Simulation summary

* KAgO (No. 139), interstitial oxygen (O_i): DD-RSH-CAM transition level above valence band (0/-1) 2.08 eV, transition level below conduction band (0/-1) 2.17 eV
* bismuth selenide (Bi2Se3) (No. 12): r2SCAN+rVV10 exfoliation energy 23.5 meV/Å², exfoliation energy 96 meV/atom, layer ionisation energy 5.82 eV
* BaCoF4 (No. 9), (010) surface plane, outermost layer F, subsurface F and Ba, from the bulk band edges: r2SCAN+U ionization energy 6.41 eV
* Ca2Fe2O5 (Pnma), neutral Ca vacancy, Ca-rich: r2SCAN+U formation energy 7.56 eV
* BaLa2NiO5 (No. 71), (010) surface plane, outermost layer 2 O, subsurface BaLa2NiO: r2SCAN+U tensile surface stress averaged over directions 0.9 N/m
* ordered Mg0.75Hg0.25Se (No. 31), lithium-for-magnesium substitution (Li_Mg), 4b (0.25 0.33 0.5), allowed μ_i giving the lowest defect E_form: r2SCAN+rVV10 with HSE06 band edges (remark: further charges may be stable) formation energy with Fermi level in mid gap 0.37 eV
* orthorhombic perovskite calcium titanate, nitrogen-for-oxygen substitution (N_O), 8d site (0.21, 0.54, 0.71), growth conditions most favorable to the defect: r2SCAN with HSE06 band edges (remark: further charges may be stable; By its imaginary polar vibration the perfect crystal would distort at 0 K, and these numbers are for the undistorted form) formation energy with Fermi level at valence band top (charge +3) -3.27 eV, formation energy with Fermi level at valence band top (charge +2) -1.09 eV, formation energy with Fermi level at valence band top (charge +1) 1.19 eV, formation energy with Fermi level at valence band top (charge 0) 2.38 eV, formation energy with Fermi level at valence band top (charge -1) 4.06 eV
* LaCu7O12 (No. 204), (100) surface plane, outermost layer a half-occupied layer of O, subsurface LaCu3O4, from the bulk band edges: r2SCAN electron affinity 5.58 eV
* monoclinic zirconia, V_Zr-mediated Ge_Zr diffusion, -4 charge state: r2SCAN migration barrier (along [0 0 1]) 2.57 eV, top of the highest hop in which the guest moves 2.19 eV, upper bound on the migration barrier (within the (1 0 0) plane) 2.85 eV, upper bound on the migration barrier (in all three dimensions) 3.48 eV
* ordered Hg0.5Zn0.5Se (No. 122), antisite selenium on the mercury sublattice (Se_Hg): r2SCAN+rVV10 with HSE06 band edges (remark: further charges may be stable) unpaired electrons (charge +2) 0.00, unpaired electrons (charge +1) 1, unpaired electrons (charge 0) 0.00
* Pb15TiO17 (Pmm2): r2SCAN+rVV10 formation energy -1.47 eV/atom
* TiVO3 (No. 161): r2SCAN+U energy above hull 16 meV/atom, density 4.69 g/cm³
* Sr3BN3 (P4/mmm), interstitial N, in the growth that favours it most: r2SCAN with HSE06 band edges formation energy with Fermi level in mid gap 1.36 eV
* TaI2Cl2 (Immm), S on Cl's site: r2SCAN+rVV10 with HSE06 band edges transition level above valence band (+1/0) 0.54 eV, transition level below conduction band (+1/0) 1.46 eV, transition level above valence band (0/-1) 1.16 eV, transition level below conduction band (0/-1) 0.84 eV
* BaGaSnH (P3m1), Ga vacancy, in equilibrium with the phases into which the crystal would decompose: r2SCAN with HSE06 band edges (remark: further charges may be stable) formation energy with Fermi level at valence band top (charge 0) 2.49 eV, formation energy with Fermi level at valence band top (charge -1) 2.60 eV, formation energy with Fermi level at valence band top (charge -2) 2.83 eV, formation energy with Fermi level at valence band top (charge -3) 3.46 eV
* vanadium dioxide (VO2) (No. 61), (010) surface plane, outermost layer O, subsurface V: r2SCAN outer atoms move out from slab middle (O) 0.01 Å